| Compound | Symmetry | System | Theory | Result |
|---|---|---|---|---|
| ordered Sn0.5Si2.5C | Cm | -1.5% (001) biaxial strain | DFT (r2SCAN) | unit cell dimension a 11.87 Å; lattice constant b 3.502 Å; c lattice constant 6.245 Å; theoretical density 3.669 g/cm3; average nearest-neighbour interatomic distance 2.030 Å; minimum first-shell distance around Si 1.883 Å |
| Al2GaAs3 | P3m1 | - | PET-OMAD-S (machine-learned potential) | average volume per atom 22.9 A^3/atom |